Simulation summary

formula  symmetry  method  result
monoclinic barium silver scandium selenide (BaAgScSe3)  P2_1/m, monoclinic  r²SCAN+rVV10  m*_DOS (electrons) 0.71 mₑ; effective density of states for electrons at room temperature 1.5e+19 cm⁻³; energy separation to the next conduction band 0.26 eV; effective mass of holes 0.61 mₑ; m*_DOS,h 0.76 mₑ; N_V (300 K) 1.7e+19 cm⁻³
monoclinic NpH2F4  P2/m, monoclinic  r²SCAN+rVV10  E_hull 113 meV per atom; energy of cohesion 4.66 eV atom⁻¹; crystal density 4.96 g/cm3; formation energy E_f calculated with spin–orbit coupling (SOC) -2.778 eV atom⁻¹